According to r2SCAN, IrPdPt2 in P4/mmm has a plasma frequency of 6.73 eV, a root-mean-square Fermi velocity of 4.23 ×10⁵ m/s, a ρλ of 5.41 ×10⁻¹⁶ Ω m², a ħω_p,min of 6.12 eV, a max. plasma freq. of 7.01 eV and a product of bulk resistivity and mean free path (ρ$_{0λ}$) along the optimal axis of 4.97 ×10⁻¹⁶ Ω m².

At the r2SCAN level, Al$_2$Si$_2$Sr in #62 shows a plasma frequency of 0.84 eV, a root-mean-square Fermi velocity of 3.11 ×10⁵ m/s, a ρλ of 237 ×10⁻¹⁶ Ω m², a ħω_p,min of 0.47 eV, a max. plasma freq. of 1.17 eV and a product of bulk resistivity and mean free path (ρ$_{0λ}$) along the optimal axis of 137 ×10⁻¹⁶ Ω m².

According to r2SCAN, Ba$_2$O$_6$SbSr in #148 has a plasma frequency of 0.96 eV, a root-mean-square Fermi velocity of 1.02 ×10⁵ m/s, a ρλ of 60.9 ×10⁻¹⁶ Ω m², a ħω_p,min of 0.93 eV, a max. plasma freq. of 0.97 eV and a product of bulk resistivity and mean free path (ρ$_{0λ}$) along the optimal axis of 59.3 ×10⁻¹⁶ Ω m².

At the r2SCAN level, Ge$_7$InTi$_4$ in #119 shows a plasma frequency of 2.28 eV, a root-mean-square Fermi velocity of 3.73 ×10⁵ m/s, a ρλ of 36.5 ×10⁻¹⁶ Ω m², a ħω_p,min of 1.44 eV, a max. plasma freq. of 2.60 eV and a product of bulk resistivity and mean free path (ρ$_{0λ}$) along the optimal axis of 28.3 ×10⁻¹⁶ Ω m².